Compound & Space group & Method & Result \\
\hline
K3TaO4 & Pmn21 & r2SCAN meta-GGA & formation energy -2.44 eV/atom \\
Na2Li3Hg3 & P63/mcm & r²SCAN, for the best-conducting or the mean polarisation & energy of the lowest plasmon for the best-conducting or the mean polarisation 7.10 eV \\